{"compound": "low-density amorphous structure of InGaZnO4 at 5.53 grams per cubic centimetre", "system": "O atom (bonded to 1 Ga and 2 Zn; to 1 Ga and 3 Zn without the defect; 3.49 Å from the defect) at interstitial H (charge -1; as a hydroxyl; nearest metals Ga at 2.2 Å, Zn at 2.4 Å, In at 2.7 Å, Ga at 2.8 Å and Zn at 2.9 Å)", "method": "LAK on r²SCAN geometries", "remark": "such values missed their lab check; a learned potential made the glass; metals trap two of the electrons, and in HSE06 such forms are almost never as stable as charge +1; includes a lasting rearrangement of the glass; the sign means little, as η is near 1", "¹⁷O C_Q [MHz]": 4.14}